Computed values

Formula, System, Theory, Remark, Trap level E_t(+5/+4) above E_V of monoclinic HfO₂ [eV], Trap level E_t(+2/+1) above E_V of monoclinic HfO₂ [eV], Trap level E_t(+1/0) above E_V of monoclinic HfO₂ [eV]
O vacancy with added N near the interface of monoclinic HfO₂(001) on amorphous SiO₂, "1.5 Å from interface 1, on the monoclinic HfO₂ side", HISS, one site in one model; a metastable level in HSE06; includes a wider rearrangement of the stack; the same calculation in HSE06 missed its lab check, 1.06, 2.97, 2.06